Computed values

* Li3LaSb2 (space group No. 164): PBE theoretical density 4.82 g/cm3, energy above the convex hull of competing phases -37 meV atom⁻¹, crystal binding energy relative to isolated atoms 3.30 eV per atom